Task: estimate the r²SCAN with spin–orbit coupling result for Ti3Au4Sn4 [I-42m].
Answer: valence spin splitting 0.00 meV, valence spin splitting coefficient α 0.21 eV Å, conduction spin splitting 21 meV and conduction spin splitting coefficient α 0.23 eV Å

Task: estimate the r²SCAN result for Li2PbNpS4 [P2/m].
Answer: energy of formation -1.42 eV/atom

Task: estimate the r²SCAN result for La6Zn2In [Immm].
Answer: resistivity times mean free path along worst axis 35.3 ×10⁻¹⁶ Ω m²

Q: What does r²SCAN give for Y2Ru3Ge [R-3m]?
A: The colour CIELAB (L*) is 81, the colour CIELAB (a*) is 3, the colour CIELAB (b*) is 5 and the colour CIELAB (C*) is 5.

Task: estimate the r²SCAN result for FePd4Au3 [P4/mmm].
Answer: colour CIELAB (L*) 84, colour CIELAB (a*) 0.00, colour CIELAB (b*) 4 and colour CIELAB (C*) 4

Q: What does r²SCAN give for ZrTaPd4 [Cmmm]?
A: The theoretical band gap with spin-orbit coupling is 0.00 eV.

Task: estimate the r²SCAN result for Cd3ZnO4 [Pmn21].
Answer: gap slope with pressure 0.8 meV/GPa, theoretical gap slope with log volume -0.10 eV, theoretical least direct gap slope with log volume -0.10 eV and hydrostatic bulk modulus 116 GPa

Task: estimate the r²SCAN result for ZrIr2Pd [P4/mmm].
Answer: nearest neighbours (Ir–Pd) 2.80 Å and nearest neighbours (Zr–Ir) 2.80 Å